Simulation summary

When N_O point defect close to the interface of amorphous SiO2 on amorphous InGaZnO4 (0.8 Å into the amorphous InGaZnO4 from interface 1, at a site bonded to 1 Ga + 1 In + 1 Si) is calculated with TASK (remark: one site in one model; a metastable level in HSE06; the glass itself may hold the carrier; includes a wider rearrangement of the stack; the same calculation in HSE06 missed its lab check), the Fermi level above the amorphous InGaZnO4 VBM at which charge states +1 and 0 have equal formation energy is 0.54 eV.
We ran r2SCAN meta-GGA on Zn_Hf point defect close to the interface of amorphous HfO2 on amorphous InGaZnO4 (5.5 Å into the amorphous HfO2 from interface 2, at a site bonded to 7 O) (remark: one site in one model; involves a charge at which the stack's own anions bond to each other; the same calculation in HSE06 missed its lab check) and found that its Fermi level above the amorphous InGaZnO4 VBM at which charge states 0 and -2 have equal formation energy is 0.87 eV.
When Zn_Al point defect close to the interface of amorphous Al2O3 on amorphous InGaZnO4 (0.0 Å into the amorphous InGaZnO4 from interface 1, at a site bonded to 5 O) is calculated with r2SCAN meta-GGA (remark: one site in one model; a metastable level in HSE06; the glass itself may hold the carrier; involves a charge at which the stack's own anions bond to each other; the same calculation in HSE06 missed its lab check), the Fermi level above the amorphous InGaZnO4 VBM at which charge states +1 and 0 have equal formation energy is 0.52 eV.